Sc3PtAu2 (P4/mmm) | MACE-MPA-0 (machine-learned potential) | volume 19.1 Å³/atom
ZnN2 (C2/m) | GGA-PBEsol | volume 13.1 Å³/atom